{"compound": "SiO2 on the polar planes of SiC (4H polytype, model 4)", "system": "C atom (bonded to 3 Si at 1.88 to 1.90 Å and 1 P at 1.89 Å; bonded to the added P; 1.3 Å into the 4H-SiC from the interface at the Si face (0001) of 4H-SiC) at a C dangling bond (backed by three C, a C on a Si site of the top layer) with P in place of the C (charge 0; 0.6 Å into the 4H-SiC from the interface at the Si face (0001) of 4H-SiC) in a stack", "method": "HSE06", "remark": "one small model of the interface", "C IAO charge (ground state) [e]": -1.00}